Computed values

MS-PBEl predicts that Cu3Au-type ZrPt₃ has a density of electronic states g(E) within roughly 0.2 eV on either side of the Fermi level of 0.126 states/eV per atom.
HSE predicts that Ag₂CdZrS₄ (#121) (-0.5% equibiaxial strain in (100)) has a theoretical minimum direct band gap of 2.543 eV, an E_strained − E_unstrained of 0.155 meV per atom and a mean in-plane normal stress in the tension-positive convention of -0.192 GPa.
GGA-PBEsol predicts that RbIF6 (R-3m) has a lowest optical phonon frequency at Γ (imaginary shown as negative) of -32.69 cm⁻¹, a mean electronic dielectric constant ε∞ of 2.308, a long-wavelength refractive index n∞ averaged over polarisation directions of 1.519 and an optical birefringence (extraordinary minus ordinary) of 0.030.
GGA-PBEsol gives SnHfS₂Se₂ (#5) (using the SnPtS₂Se₂ cell parameters) a mean nearest-neighbour distance of 2.499 Å and a mean bond length between the Hf site and its 4 nearest neighbours of 2.470 Å.
HSE predicts that NaBaBO₃ (#12) (remark: doubtful: it includes the strain energy of another functional's geometry) has a ΔEf of -2.60 eV atom⁻¹.
HSE predicts that ZrCu₂Al (#194) has a density of electronic states g(E) within roughly 0.2 eV on either side of the Fermi level of 0.264 states/eV per atom.
PET-OMat-S (machine-learned potential) gives TiSi2C3 (P3m1) (-2% uniaxial strain along [0001]) a volume of 11.3 Å3/atom.
HSE predicts that GaScInN3 (P2/m) has a mean bond length between the Ga site and its 6 nearest neighbours of 2.192 Å.